Computed values

rhombohedral Te₄O₉ (#148), Fe_Te defect (6-fold site), site fraction 1/8 by r²SCAN+rVV10 -> lattice constant a 9.256 Å, lattice constant c 14.03 Å, mean distance from the doped site to its 6 nearest neighbours 1.855 Å, change in volume per atom -3.970 %
Ta2MnFe (P4/mmm), Co substituting for Mn, 1 in 8 by DFT (PBEsol) -> density of states within about 0.4 eV of the Fermi level 0.716 states/eV per atom, spin polarisation near the Fermi level 37.71 %, net spin moment of the cell 7.902 μB, largest spin moment on one atom 1.238 μB
tetragonal Cs₂SbOF₅ (#107), V_F⁰ defect (3-fold site), 36-atom supercell by r2SCAN meta-GGA -> net spin moment of the cell 1 μB, largest spin moment on one atom 0.314 μB
tetragonal CrPt (#123) by DFT (PBEsol) (remark: not the ground state) -> magnetic moment 0.37 μB per atom